Computed values

[DFT-LDA] KVS2O8 [C2/m]: calculated bandgap = 0.00 eV
[MACE-MPA-0 (machine-learned potential)] MoNi3 [Pmmn], (001) biaxial strain, ε = +1.6%: strain energy = 7.403 meV/atom, mean in-plane stress (negative in compression) = 6.056 GPa
[r2SCAN meta-GGA] CoZr4N5 [I4/m] (remark: not the ground state): ΔH_f = -1.58 eV per atom
[r²SCAN+rVV10] Au4In [Imma]: DOS within ~0.2 eV of E_F = 0.290 states/eV per atom
[DFT (PBEsol)] Ta2TiNb12 [I4/m], -1.5% uniaxial strain along [001]: DOS within ~0.4 eV of E_F = 1.400 states/eV per atom, strain energy = 1.998 meV/atom, uniaxial normal stress (compression negative) = -2.453 GPa
[r2SCAN meta-GGA] InBiSe2 [C2/c]: ΔH_f = -0.42 eV per atom
[SevenNet-l3i5 (machine-learned potential)] ordered KSbS0.5Se1.5 [P1]: Voigt–Reuss–Hill shear modulus = 5.16 GPa, E_VRH = 13.42 GPa, ν (Hill average) = 0.300, longitudinal sound velocity v_l (polycrystalline) = 2.245 km s⁻¹, transverse wave speed c_T in a polycrystalline solid = 1.200 km s⁻¹, elastic-constant Debye temperature T_D = 122.9 K
[MACE-MPA-0 (machine-learned potential)] Y3NbO7 [Cmcm] (remark: without LO-TO splitting): highest optical phonon frequency at Γ = 866 cm^-1
[rev-vdW-DF2] In2Se3S2 [Cm]: conduction-band effective mass = 0.19 mₑ
[r2SCAN meta-GGA] ordered Hf0.5Ti0.5Cr2 [Pmma], -1.5% [100] uniaxial strain: DOS within ~0.4 eV of E_F = 0.626 states/eV per atom, strain energy = 2.049 meV/atom, uniaxial normal stress (compression negative) = -3.070 GPa
[DFT-LDA] GeIn4STe6 [P-3m1], (0001) biaxial strain, ε = -3%: DOS within ~0.4 eV of E_F = 0.358 states/eV per atom
[HSE06 hybrid DFT] NaPuCO5 [P63/mmc], +1.2% biaxial strain in the (11-20) plane: calculated bandgap = 4.38 eV